Calculated properties

When the reaction Ni(CH3)Cl* → NiCl* + CH3* on Al-terminated Ni2Al3(10-11) is calculated with rev-vdW-DF2 (remark: this method missed its lab check; the saddle has no imaginary mode on a rigid slab), the energy barrier for the surface reaction from the adsorbed initial state is 0.25 eV.

When Au on W's site in WO3 [P21/c] (in the growth that favours it most, with chemical potentials relative to the elements of 0 eV for Au and -5.96 eV for W) is calculated with r2SCAN with HSE06 band edges (remark: not checked against measurements), the formation energy at the VBM for charge state 0 is 6.47 eV, the formation energy at the VBM for charge state -1 is 7.89 eV, the formation energy at the VBM for charge state -2 is 9.83 eV, the formation energy at the VBM for charge state -3 is 11.65 eV and the formation energy with the Fermi level at midgap is 6.34 eV.

We ran ωB97M-V//r2SCAN+rVV10 on HBr on a clean Si(111) slab with a (2×2) adatom–rest-atom structure (adsorbed without dissociation, 0.65/nm²) (remark: the same calculation in r2SCAN+rVV10 missed its lab check; at best metastable, as a reacted form is lower in r2SCAN+rVV10) and found that its adsorption energy E_ads (negative = exothermic) is -0.17 eV.

When gaseous TeCl(NEt2) (name: chloro(diethylamido)tellurium) is calculated with binary-encounter-Bethe (BEB) theory on Hartree-Fock orbitals with an ωB97M-V threshold (remark: not checked against measurements), the ⟨σ_ion v⟩ for Maxwellian electrons at kT_e = 2 eV is 8.2e-16 m³/s, the ⟨σ_ion v⟩ for Maxwellian electrons at kT_e = 3 eV is 5.4e-15 m³/s, the ⟨σ_ion v⟩ for Maxwellian electrons at kT_e = 5 eV is 3.1e-14 m³/s and the ⟨σ_ion v⟩ for Maxwellian electrons at kT_e = 10 eV is 1.5e-13 m³/s.

When a surface Ti atom (bonded to 8 Si, and to Cl and W of the adsorbate; level with the adsorbate-free surface's top heavy atom; one of 2 alike) beside intact adsorbed WCl5 on TiSi₂(001) (Strukturbericht C54, clean surface) (adsorbate coverage of 0.64 per nm²) is calculated with r2SCAN ΔSCF on r2SCAN+rVV10 geometries (remark: its lab check passed, but had no case like this; the thin slab distorts; the surface is metastable, as it has a lower form; its calibration, in a metal, may not carry over; at best metastable, as a reacted form is lower), the BE(Ti 2p3/2) relative to the Fermi edge with single-line experimental calibration is 453.76 eV.

When the reaction Al(CH3)3(g) + H* → Al(CH3)2* + CH4(g) (exchange with a surface group; the molecule's C atom bonds to the surface group's H atom, and the rest of the molecule stays on the surface) at a surface N atom on H-covered InN(000-1) (H on three top atoms in four, 1.30 nm² cell) is calculated with transition-state theory on r2SCAN+rVV10 (remark: not checked against measurements), the log₁₀ of the first-order rate constant for reaction from the adsorbed state, in s⁻¹, at 400 °C is 3.2, the log₁₀ of the first-order rate constant for reaction from the adsorbed state, in s⁻¹, at 550 °C is 5.1 and the log₁₀ of the first-order rate constant for reaction from the adsorbed state, in s⁻¹, at 700 °C is 6.5.

We ran HISS on a Si vacancy decorated with 3 H near the a-SiO₂/a-InGaZnO₄ heterointerface (distance from interface 1 into the amorphous SiO₂: 1.8 Å) (remark: one site in one model; a metastable level in HSE06; includes a wider rearrangement of the stack; the same calculation in HSE06 missed its lab check) and found that its (+3/+2) charge transition level above the VBM of amorphous InGaZnO₄ is 1.38 eV, its (+2/+1) charge transition level above the VBM of amorphous InGaZnO₄ is 1.20 eV and its (+1/0) charge transition level above the VBM of amorphous InGaZnO₄ is 1.63 eV.

When the reactant-side complex (gas-phase ligand exchange, Ti(CH₃)Cl₃ + AlCl₃ → TiCl₄ + Al(CH₃)Cl₂) (spin-zero state) is calculated with ωB97M-V//ωB97X-D3(BJ) (remark: not checked against measurements), the relative enthalpy ΔH at 298 K (isolated reactants taken as zero) is -72.0 kJ mol⁻¹.